Simulation summary

When the reaction N-H* + MoF6 → N-MoF5* + HF on NH-functionalized TiN(111) with all sites of the next N plane taken by NH (0.93 nm² cell) is calculated with optB88-vdW//r2SCAN+rVV10 (remark: not checked against measurements), the reaction energy (from the separated reactants to the adsorbed products) is -1.71 eV, the reaction energy (from the separated reactants to the separated products) is -1.14 eV and the desorption energy of the gaseous product is 0.57 eV.
We ran rev-vdW-DF2//r2SCAN+rVV10 on the reaction Al(iBu)3 → C12H26Al* + H* (by C-H scission; Al(iBu)3 = triisobutylaluminium) at a full inhibitor layer of butanethiol (bound by BuSH → C4H9S* + ½ H2; 5.7 per nm²), less one molecule per cell, on pristine Ru(0001) (1.57 nm² cell) (remark: not checked against measurements; an unconfirmed saddle) and found that its transition-state energy (relative to the separated reactants) is 0.28 eV, its activation barrier (from the adsorbed state) is 0.98 eV and its shift of the transition-state energy by the inhibitor (inhibited less uninhibited surface, each at its best site) is 2.47 eV.
When bis(ethylcyclopentadienyl)ruthenium adsorbed on a full inhibitor layer of (dimethylamino)dimethyl(octyl)silane (bound by SiMe2(nOct)(NMe2) + H* → SiC10H23* + C2H7N; 2.8 per nm²), less one molecule per cell, on amorphous SiO2 surface bearing 4.1 OH groups per nm² (1.45 nm² cell) is calculated with transition-state theory on optB88-vdW//r2SCAN+rVV10 (remark: not checked against measurements; a better pose may have been missed; one patch of a glass that a learned potential made; the reference layer relaxed to a lower form; the slab has a lower form; with estimated vibrations), the Arrhenius activation energy of molecular desorption (250 °C) is 1.09 eV, the log10 of the rate constant of molecular desorption in s⁻¹ (150 °C) is 5.2, the log10 of the rate constant of molecular desorption in s⁻¹ (250 °C) is 7.7 and the log10 of the rate constant of molecular desorption in s⁻¹ (350 °C) is 9.4.
We ran transition-state theory on rev-vdW-DF2//r2SCAN+rVV10 on the reaction [C4H9S]* + Ru(acac)2(CO)2 → acac* + [C4H9S]Ru(acac)(CO)2 (Ru(acac)2(CO)2 = bis(acetylacetonato)dicarbonylruthenium) at a full inhibitor layer of butanethiol (bound by BuSH → C4H9S* + ½ H2; 6.1 per nm²), less one molecule per cell, on pristine Cu(111) (1.48 nm² cell, gas at 10 Pa) (remark: not checked against measurements; a lower path may exist; a surface atom is drawn up, over an unknown barrier; an inhibitor lifts off the surface, over an unknown barrier; from a constrained structure, not a true saddle; the final products' energy is unknown; with estimated vibrations) and found that its log10 of the net rate per site in s⁻¹, ignoring competing reactions (150 °C) is -46.9, its log10 of the net rate per site in s⁻¹, ignoring competing reactions (250 °C) is -38.3 and its log10 of the net rate per site in s⁻¹, ignoring competing reactions (350 °C) is -32.5.
We ran RPBE//r2SCAN+rVV10 on the reaction C8H17S* → C8H17* + S* at a full inhibitor layer of 1-octanethiol (bound by OctSH → C8H17S* + ½ H2; 6.1 per nm²) on pristine W(110) (1.48 nm² cell) (remark: r2SCAN+rVV10 missed its lab check on layers' densities and losses) and found that its activation barrier is 0.73 eV.
When the reaction N-H* + Hf(NMe2)4 → N-Hf(NMe2)3* + HNMe2 (Hf(NMe2)4 = tetrakis(dimethylamido)hafnium) at a full inhibitor layer of 1,2-ethanedithiol (bound by ethanedithiol + NH2* → C2H5S2* + NH3; 3.4 per nm²) on amorphous Si3N4 with 4.3×10¹⁴ cm⁻² NH2 and 4.3×10¹⁴ cm⁻² NH (1.16 nm² cell, gas at 10 Pa) is calculated with transition-state theory on rev-vdW-DF2//r2SCAN+rVV10 (remark: not checked against measurements; an unconfirmed saddle; its edge-sharing tetrahedra may be unusually reactive; one patch of a glass that a learned potential made; the reference layer relaxed to a lower form; the separated products may be too high; the slab has a lower form; with estimated vibrations), the log10 of the net rate per site in s⁻¹, ignoring competing reactions (150 °C) is -24.7, the log10 of the net rate per site in s⁻¹, ignoring competing reactions (250 °C) is -21.2 and the log10 of the net rate per site in s⁻¹, ignoring competing reactions (350 °C) is -18.9.
When SiCl4 adsorbed on amorphous HfO2 surface bearing 6.7 OH groups per nm² (1.19 nm² cell, gas at 10 Pa) is calculated with transition-state theory on optB88-vdW//r2SCAN+rVV10 (remark: not checked against measurements; one patch of a glass that a learned potential made), the log10 of the equilibrium fractional coverage by the intact molecule, ignoring reactions (250 °C) is -2.5.